crystal  theory  remark  bond dissociation energy at 0 K [eV]
the gas-phase dissociation SnH2(PMe3) → SnH(PMe3) + H  r²SCAN-D4//ωB97X-D3(BJ)  not checked against measurements  2.61